With CCSD(T)//ωB97X-D3(BJ), we obtain for gaseous EtCOOH (name: propionic acid) a vertical ionization potential of 10.79 eV and an adiabatic ionization potential of 10.41 eV.
With ωB97M-V//ωB97X-D3(BJ), we obtain for gaseous TeMeBr (name: bromo(methyl)tellurium) (remark: not checked against measurements) a vertical ionization potential of 8.26 eV, an adiabatic ionization potential of 8.21 eV, a vertical electron affinity (VEA) of 0.52 eV, an adiabatic electron affinity (AEA) of 1.62 eV and a negative-ion vertical detachment energy of 2.57 eV.
With r2SCAN-D4//ωB97X-D3(BJ), we obtain for gaseous WCl(OH) (name: chloro(hydroxo)tungsten) (remark: not checked against measurements; a ground state's spin is unsure) a vertical ionization potential of 7.12 eV, an adiabatic ionization potential of 7.06 eV, a vertical electron affinity (VEA) of 0.71 eV and an adiabatic electron affinity (AEA) of 1.26 eV.
Calculations on gaseous SiCl3(OH) (name: trichloro(hydroxy)silane) with CCSD(T)//ωB97X-D3(BJ) (remark: not checked against measurements) yield a vertical ionization potential of 11.93 eV, an adiabatic ionization potential of 11.32 eV, an adiabatic electron affinity (AEA) of 0.36 eV and a negative-ion vertical detachment energy of 2.70 eV.
Calculations on gaseous MnH(CO)5 (name: pentacarbonylhydridomanganese) with r2SCAN-D4//ωB97X-D3(BJ) (remark: not checked against measurements; the double hybrid and the other functionals disagree) yield a vertical ionization potential of 9.12 eV and an adiabatic ionization potential of 8.87 eV.
Calculations on gaseous TiCl4 (name: titanium tetrachloride) with PBE0-D3(BJ)//ωB97X-D3(BJ) yield a vertical ionization potential of 11.47 eV.
Calculations on gaseous SnFI2 (name: fluorodiiodotin) with CCSD(T)//ωB97X-D3(BJ) (remark: not checked against measurements) yield a vertical ionization potential of 8.72 eV, an adiabatic ionization potential of 8.13 eV and an adiabatic electron affinity (AEA) of 3.96 eV.
Calculations on gaseous BEtCl (name: chloro(ethyl)boron) with PBE0-D3(BJ)//ωB97X-D3(BJ) (remark: not checked against measurements) yield a vertical ionization potential of 7.96 eV, a vertical electron affinity (VEA) of -0.05 eV, an adiabatic electron affinity (AEA) of 0.51 eV and a negative-ion vertical detachment energy of 1.02 eV.
With PBE0-D3(BJ)//ωB97X-D3(BJ), we obtain for gaseous AlCl2(Me-amd) (name: dichloro(N,N'-dimethylacetamidinato)aluminium) (remark: not checked against measurements) a vertical ionization potential of 8.52 eV and an adiabatic ionization potential of 8.17 eV.
With B2GP-PLYP-D3(BJ)//ωB97X-D3(BJ), we obtain for gaseous Co(allyl)(CO)2 (name: (allyl)dicarbonylcobalt) (remark: not checked against measurements; the double hybrid and the other functionals disagree; spin-contaminated) a vertical ionization potential of 7.96 eV, an adiabatic ionization potential of 8.01 eV and an adiabatic electron affinity (AEA) of -0.60 eV.
With PBE0-D3(BJ)//ωB97X-D3(BJ), we obtain for gaseous Fe(CO)3(NH3) (name: amminetricarbonyliron) (remark: not checked against measurements) a vertical ionization potential of 7.07 eV, a vertical electron affinity (VEA) of 0.34 eV, an adiabatic electron affinity (AEA) of 0.63 eV and a negative-ion vertical detachment energy of 1.12 eV.
Calculations on gaseous LaH3 (name: lanthanum trihydride) with PBE0-D3(BJ)//ωB97X-D3(BJ) (remark: not checked against measurements) yield a vertical ionization potential of 8.78 eV, an IP_ad (cation rearranges during geometry optimization) of 6.50 eV, a vertical electron affinity (VEA) of 0.80 eV, an adiabatic electron affinity (AEA) of 0.86 eV and a negative-ion vertical detachment energy of 0.95 eV.
With B2GP-PLYP-D3(BJ)//ωB97X-D3(BJ), we obtain for gaseous MoCp2Me (name: bis(cyclopentadienyl)(methyl)molybdenum) (remark: not checked against measurements) a vertical ionization potential of 5.95 eV, a vertical electron affinity (VEA) of 0.62 eV, an adiabatic electron affinity (AEA) of 0.88 eV and a negative-ion vertical detachment energy of 0.99 eV.
Calculations on gaseous GeClI2 (name: chlorodiiodogermyl radical) with r2SCAN-D4//ωB97X-D3(BJ) (remark: not checked against measurements) yield a vertical ionization potential of 8.59 eV, an adiabatic ionization potential of 7.93 eV and an adiabatic electron affinity (AEA) of 3.66 eV.
Calculations on gaseous InCl(OEt) (name: chloro(ethoxo)indium) with ωB97M-V//ωB97X-D3(BJ) (remark: not checked against measurements) yield a vertical ionization potential of 8.57 eV, a vertical electron affinity (VEA) of 2.32 eV, an adiabatic electron affinity (AEA) of 3.00 eV and a negative-ion vertical detachment energy of 3.44 eV.
Calculations on gaseous Mo(NtBu)2H2 (name: bis(tert-butylimido)dihydridomolybdenum) with ωB97M-V//ωB97X-D3(BJ) (remark: not checked against measurements) yield a vertical ionization potential of 8.90 eV, an adiabatic ionization potential of 8.23 eV, a vertical electron affinity (VEA) of 0.85 eV, an adiabatic electron affinity (AEA) of 1.41 eV and a negative-ion vertical detachment energy of 1.95 eV.